{"formula": "MgPt5Pd2", "sg": "I4/mmm", "case": "(100)-oriented surface, film thickness 5.8 Å", "xc": "DFT-PBEsol", "electron work function [eV]": 5.2}
{"formula": "Nb2WTiC4", "sg": "R3m", "xc": "DFT (r2SCAN)", "length of lattice vector a [angstrom]": 3.118, "c-axis length [angstrom]": 30.60, "crystal density [g/cm3]": 9.001, "average nearest-neighbour interatomic distance [angstrom]": 2.196, "shortest interatomic contact [angstrom]": 2.184}
{"formula": "Ca2SiTe2Se2", "sg": "Cmmm", "xc": "PBEsol+D3(BJ)", "remark": "doubtful: it includes the strain energy of another functional's geometry", "ΔH_mix relative to Ca2SiSe4 (Cmmm) and Ca2SiTe4 (Cmmm) [meV atom⁻¹]": 60.86}
{"formula": "strontium stannate", "sg": "Imma", "case": "Fe incorporated on the Sn sublattice, substituted fraction x = 1/6", "xc": "r2SCAN+rVV10", "remark": "doubtful: it includes the strain energy of another functional's geometry", "substitution energy [eV]": 2.0}